First-principles data

Formula, Symmetry, Functional, Result
hexagonal Sc₆CoAs₂, #189, r2SCAN, nearest-neighbour Sc–Co distance 2.61 Å; nearest-neighbour Sc–As distance 2.83 Å
Ti5NbAl4, P4/mmm, r2SCAN, nearest-neighbour Ti–Al distance 2.77 Å; nearest-neighbour Ti–Nb distance 2.80 Å